Within rev-vdW-DF2, Al(C2H5)(acac) adsorbed on Al/Cu-terminated η2-CuAl(001) (axes b < c < a) (acac: acetylacetonate) is found to have a shortest bond from adsorbate Al to surface Cu of 2.40 Å, a shortest bond from adsorbate Al to surface Al of 2.85 Å, a shortest bond from adsorbate C to surface Al of 2.11 Å, a shortest bond from adsorbate O to surface Al of 1.88 Å, a Al-C bond length within the adsorbate of 1.97 Å and a longest C-C bond length within the adsorbate of 1.54 Å.